Computed values

tenorite (CuO) (temperature: 100) was studied in Boltzmann equation in r2SCAN+U (remark: without scattering by spins), where its mean lattice thermal conductivity at 100 K by the Boltzmann equation in r2SCAN+U equals 236.25 W/(m K), its lattice thermal conductivity in its worst direction at 100 K by the Boltzmann equation in r2SCAN+U equals 133.23 W/(m K) and its ratio of the best direction's lattice thermal conductivity to the worst's at 100 K by the Boltzmann equation in r2SCAN+U equals 2.33.